CaLaFeMoO$_6$ [Pc] by r²SCAN+U => calculated band gap 0.97 eV